Computed values

Calculations on Fd-3m diamond containing 5.5×10²¹ cm⁻³ of substitutional Bi (3.12% of all C sites) (periodic doping, neutral charge state, lattice vectors held at pristine r2SCAN values, -43m symmetry at the dopant) with r²SCAN (remark: not checked against measurements) yield a mean nearest-neighbor distance of Bi of 1.944 Å, a displacement of Bi from the lattice site of 0.00 Å and a mean nearest-neighbor distance of the replaced atom in the undoped host of 1.541 Å.